rev-vdW-DF2 gives one niobium atom incorporated on the scandium sublattice of Al$_{3}$Sc at 0.2 Å below the Al/Sc-terminated (111) face (remark: run without spin, though it may be magnetic) a z(Nb) − z(top atoms of clean surface) of -0.47 Å, an off-site relaxation distance of niobium of 0.23 Å, a distance between Nb and the closest Al atom of 2.69 Å, a q$_{Bader}$(Nb) of -0.39 e and a largest host-lattice atomic displacement u$_{max}$ of 0.06 Å.